Calculated properties

crystal & system & functional & Ga–As(leaving group) distance [Å] & imag. freq. (abs. value) [cm-1] \\
\hline
TS2 structure on the Ga–As cleavage pathway of Ga(OH)$_2$(H$_2$O)-AsH$_2$ (a molecular model of GaAs) reacting with H$_3$PO$_4$ in water & 1 further explicit water, etchant at 1 mol/L, a path on which the metal first binds the new group; at this point: 2 H transfers & B3LYP-D4/C-PCM & 2.439 & 1073 \\